{"compound": "oxygen vacancy near the a-HfO2/a-InGa3Zn2O8 interface", "system": "2.6 Å into the amorphous InGa3Zn2O8 from interface 2, total charge 0, reaction: the O vacancy + H2 → 2 H on its cations", "method": "r2SCAN + harmonic transition-state theory", "remark": "one path at one site in one model; the H2 is bound to the site; only H's modes are counted; no tunnelling; not checked against measurements", "hydrogen-to-deuterium isotope effect on the forward reaction rate at 125 °C": 3.2, "hydrogen-to-deuterium isotope effect on the forward reaction rate at 400 °C": 2.3, "factor by which the reverse reaction is faster with hydrogen than with deuterium at 125 °C": 1.9, "factor by which the reverse reaction is faster with hydrogen than with deuterium at 400 °C": 1.6}
{"compound": "an O vacancy near the interface of amorphous SiO2 on amorphous InGaZnO4 (model 2)", "system": "0.5 Å into the amorphous InGaZnO4 from interface 2, total charge 0, reaction: among the atoms of the O vacancy + H2, a step that breaks In-Si, Zn-O and H-H and forms In-O, In-O, In-O, In-H, Zn-O, Zn-O and Si-H", "method": "r2SCAN + harmonic transition-state theory", "remark": "one path at one site in one model; a more direct path may be much lower; only H's modes are counted; no tunnelling; not checked against measurements", "hydrogen-to-deuterium isotope effect on the forward reaction rate at 125 °C": 2.6, "hydrogen-to-deuterium isotope effect on the forward reaction rate at 400 °C": 2.3, "factor by which the reverse reaction is faster with hydrogen than with deuterium at 125 °C": 2.0, "factor by which the reverse reaction is faster with hydrogen than with deuterium at 400 °C": 1.7}
{"compound": "regular Si-O bond near the interface of HfO2/SiO2 on Si(001)", "system": "1.7 Å into the amorphous SiO2 from interface 1, the upper (001) face of Si against SiO2, total charge 0, reaction: among the atoms of Si-O + H2O, a step that breaks Hf-O and O-H and forms O-H and Si-O", "method": "r2SCAN + harmonic transition-state theory", "remark": "one path at one site in one model; a more direct path may be much lower; only H's modes are counted, with one too many at the saddle; no tunnelling; not checked against measurements", "hydrogen-to-deuterium isotope effect on the forward reaction rate at 125 °C": 1.7, "hydrogen-to-deuterium isotope effect on the forward reaction rate at 400 °C": 1.3, "factor by which the reverse reaction is faster with hydrogen than with deuterium at 125 °C": 1.5, "factor by which the reverse reaction is faster with hydrogen than with deuterium at 400 °C": 1.2}
{"compound": "an N vacancy near the interface of Si3N4 on the polar faces of GaN", "system": "1.2 Å into the amorphous Si3N4 from interface 1, the Ga face, (0001), of GaN against Si3N4, total charge +1, reaction: the N vacancy + H2 → 2 H on its cations", "method": "r2SCAN + harmonic transition-state theory", "remark": "one path at one site in one model; only H's modes are counted; no tunnelling; not checked against measurements", "hydrogen-to-deuterium isotope effect on the forward reaction rate at 125 °C": 2.2, "hydrogen-to-deuterium isotope effect on the forward reaction rate at 400 °C": 2.0, "factor by which the reverse reaction is faster with hydrogen than with deuterium at 125 °C": 2.2, "factor by which the reverse reaction is faster with hydrogen than with deuterium at 400 °C": 1.7}
{"compound": "C DB with three Si nearest neighbours near the interface of SiO2/4H-SiC, polar faces", "system": "0.8 Å into the 4H-SiC from interface 2, the C face, (000-1), of 4H-SiC against SiO2, total charge 0, reaction: among the atoms of C• + HCl, a step that breaks Cl-H and forms Si-Cl and O-H", "method": "r2SCAN + harmonic transition-state theory", "remark": "one path at one site in one model; a more direct path may be much lower; only H's modes are counted; no tunnelling; not checked against measurements", "hydrogen-to-deuterium isotope effect on the forward reaction rate at 125 °C": 2.0, "hydrogen-to-deuterium isotope effect on the forward reaction rate at 400 °C": 1.7, "factor by which the reverse reaction is faster with hydrogen than with deuterium at 125 °C": 3.5, "factor by which the reverse reaction is faster with hydrogen than with deuterium at 400 °C": 2.3}
{"compound": "a regular Al-O bond near the interface of amorphous Al2O3 on amorphous In3GaZn2O8", "system": "0.1 Å into the amorphous In3GaZn2O8 from interface 1, total charge 0, reaction: Al-O + H2 → Al-H + H-O", "method": "r2SCAN + harmonic transition-state theory", "remark": "one path at one site in one model; only H's modes are counted, with one too many at the saddle; no tunnelling; not checked against measurements", "hydrogen-to-deuterium isotope effect on the forward reaction rate at 125 °C": 0.6, "hydrogen-to-deuterium isotope effect on the forward reaction rate at 400 °C": 0.9, "factor by which the reverse reaction is faster with hydrogen than with deuterium at 125 °C": 0.9, "factor by which the reverse reaction is faster with hydrogen than with deuterium at 400 °C": 0.9}
{"compound": "near-interface regular Zn–O bond, a-Al2O3 on a-InGa3Zn2O8", "system": "0.5 Å into the amorphous InGa3Zn2O8 from interface 2, total charge 0, reaction: among the atoms of Zn-O + H2O, a step that breaks O-Al, Al-O and O-H and forms In-O, O-Al and O-H", "method": "r2SCAN + harmonic transition-state theory", "remark": "one path at one site in one model; a more direct path may be much lower; only H's modes are counted, with one too many at the saddle; no tunnelling; not checked against measurements", "hydrogen-to-deuterium isotope effect on the forward reaction rate at 125 °C": 2.1, "hydrogen-to-deuterium isotope effect on the forward reaction rate at 400 °C": 1.5, "factor by which the reverse reaction is faster with hydrogen than with deuterium at 125 °C": 2.3, "factor by which the reverse reaction is faster with hydrogen than with deuterium at 400 °C": 1.6}
{"compound": "regular Si-O bond near the interface of HfO2/SiO2 on Si0.75Ge0.25(001) strained to Si", "system": "0.5 Å into the amorphous SiO2 from interface 1, the upper (001) face of Si0.75Ge0.25 against SiO2, total charge 0, reaction: Si-O + NH3 → Si-NH2 + H-O", "method": "r2SCAN + harmonic transition-state theory", "remark": "one path at one site in one model; only H's modes are counted; no tunnelling; not checked against measurements", "hydrogen-to-deuterium isotope effect on the forward reaction rate at 125 °C": 3.5, "hydrogen-to-deuterium isotope effect on the forward reaction rate at 400 °C": 2.3}